Task: estimate the HISS result for interstitial O near the interface of SiO$_2$ on Si$_{0.75}$Ge$_{0.25}$(001) strained to Si (2.5 Å into the Si0.75Ge0.25 from interface 1, bonded to 2 Si at charge 0) (remark: one site in one model; shallow levels aren't counted).
Answer: sole stable charge state within the Si$_{0.75}$Ge$_{0.25}$ band gap 0.00 e